Calculated properties

r²SCAN run on Y₃Pt₅Si [Imma, #74] finished: real permittivity ε′ at 633 nm = -1.5, imaginary relative permittivity (2nk) at 633 nm = 16